Simulation summary

Calculations on a neutral Ga-site vacancy (V_Ga) in Y2Ir3Ga (No. 166) (24-atom supercell, referenced to the pure elements) with HSE06 hybrid DFT (remark: doubtful: it includes the strain energy of another functional's geometry) yield a formation energy of 3.44 eV. With HSE06 hybrid DFT, we obtain for a neutral Ar interstitial in SrPt5 (P6/mmm) (36-atom cell, Sr-rich) (remark: doubtful: it includes the strain energy of another functional's geometry) a formation energy of 4.16 eV. With WC, we obtain for neutral Sc on the Ni site (Sc_Ni) in Sc2NiZn3 (No. 166) (24-atom supercell, referenced to the pure elements) (remark: doubtful: it includes the strain energy of another functional's geometry) a formation energy of 0.80 eV. With vdW-DF-cx, we obtain for a neutral native Se interstitial (Se_i) in WMo3Se5Te3 (No. 6) (24-atom supercell, referenced to the pure elements) (remark: doubtful: it includes the strain energy of another functional's geometry) a formation energy of 2.19 eV. With r2SCAN+rVV10, we obtain for a neutral Sn-site vacancy (V_Sn) (next to 5 Se and 1 Te) in Sn3Ge3Se5Te (No. 1) (36-atom supercell, referenced to the pure elements) (remark: doubtful: it includes the strain energy of another functional's geometry) a formation energy of 0.99 eV. Calculations on neutral La on the Sr site (La_Sr) in SrLa2InN (No. 123) (30-atom supercell, referenced to the pure elements) with r2SCAN meta-GGA yield a formation energy of -0.57 eV. Calculations on neutral Cd on the S site (Cd_S) in MgCdS2 (No. 115) (32-atom supercell, referenced to the pure elements) with PBEsol+D3(BJ) (remark: doubtful: it includes the strain energy of another functional's geometry) yield a formation energy of 5.25 eV. Calculations on a neutral Mo vacancy in TiMoS2Se2 (P3m1) (24-atom cell, from the pure elements) with r2SCAN+D3(BJ) (remark: doubtful: the cell, or its vacuum, may be too small for this result) yield a formation energy of 5.60 eV. Calculations on a neutral Sn-site vacancy (V_Sn) (2-fold site) in CaFeSn3 (No. 107) (25-atom supercell, referenced to the pure elements) with r2SCAN+rVV10 (remark: doubtful: it includes the strain energy of another functional's geometry) yield a formation energy of 0.58 eV. With r2SCAN meta-GGA, we obtain for a neutral Sr-site vacancy (V_Sr) in strontium pyroniobate (No. 12) (33-atom supercell, referenced to the pure elements) a formation energy of 11.01 eV. Calculations on a neutral N-site vacancy (V_N) (site 4 of 6) in Cr3HfTi2N6 (No. 156) (48-atom supercell, referenced to the pure elements) with BEEF-vdW (remark: doubtful: it includes the strain energy of another functional's geometry) yield a formation energy of 1.91 eV. With r2SCAN meta-GGA, we obtain for a neutral native Co interstitial (Co_i) in CaCoOS (No. 36) (32-atom supercell, referenced to the pure elements) a formation energy of 2.24 eV. Calculations on a neutral Pt-site vacancy (V_Pt) (5-fold site) in La2Pt3AuAl4 (No. 115) (40-atom supercell, referenced to the pure elements) with DFT (PBEsol) yield a formation energy of 3.24 eV. With HSE06+D3(BJ), we obtain for a neutral Zn-site vacancy (V_Zn) in CdZnI4 (No. 115) (24-atom supercell, referenced to the pure elements) (remark: doubtful: it includes the strain energy of another functional's geometry) a formation energy of 3.27 eV. With r2SCAN meta-GGA, we obtain for a neutral vanadium-site vacancy (v_V) (site 1 of 4) in V15Ru (No. 221) (in the ruthenium-rich limit, using a cell of 32 atoms) a formation energy of 2.85 eV. Calculations on a neutral Ga-site vacancy (V_Ga) (next to 2 Ga and 10 Sc) in Sc7Ga3N2 (No. 65) (24-atom supercell, referenced to the pure elements) with DFT (PBEsol) yield a formation energy of 2.95 eV. Calculations on neutral As on the Ga site (As_Ga) (site 3 of 3) in Ga3Al4P2As5 (No. 160) (56-atom supercell, referenced to the pure elements) with r2SCAN meta-GGA yield a formation energy of 2.45 eV. Calculations on neutral Ge on the Si site (Ge_Si) in Zr4GeSi (No. 124) (24-atom supercell, referenced to the pure elements) with r2SCAN meta-GGA yield a formation energy of 0.08 eV. Calculations on a neutral Ga-site vacancy (V_Ga) (site 2 of 2) in MnRh4NiGa2 (No. 123) (32-atom supercell, referenced to the pure elements) with PET-OMat-S (machine-learned potential) yield a formation energy of 3.40 eV. With DFT (PBEsol), we obtain for a neutral Sr vacancy (12-fold site) in Sr4Nb3O10 (I4/mmm) (34-atom cell, from the pure elements) a formation energy of 2.16 eV. Calculations on a neutral Ru vacancy in Ru2RhAl3 (P4/mmm) (24-atom cell, from the pure elements) with MACE-MPA-0 (machine-learned potential) yield a formation energy of 1.32 eV. With DFT-LDA, we obtain for neutral Te on the Zn site (Te_Zn) (next to 4 S) in Cd3Zn2S4Te (No. 44) (30-atom supercell, referenced to the pure elements) (remark: doubtful: it includes the strain energy of another functional's geometry) a formation energy of 2.61 eV. With r2SCAN+SOC, we obtain for a neutral Zr-on-Pt antisite in ZrPtGa (P63/mmc) (36-atom cell, from the pure elements) (remark: doubtful) a formation energy of 2.33 eV. With HSE06 hybrid DFT, we obtain for a neutral Al vacancy (site 1 of 3) in ScGa4Al3N8 (Cm) (32-atom cell, from the pure elements) (remark: doubtful: the cell, or its vacuum, may be too small for this result) a formation energy of 8.65 eV.